Calculated properties

crystal & space group & functional & formation energy per atom [eV/atom] \\
\hline
Ca2Zn3STe4 & No. 160 & MACE-MPA-0 (machine-learned potential) & -0.92 \\
Pt7Cu & No. 225 & PBEsol & -0.07 \\
InTi2C & No. 160 & r2SCAN & -0.80 \\
FeCu2Zn4 & No. 139 & PET-OMat-S (machine-learned potential) & 0.08 \\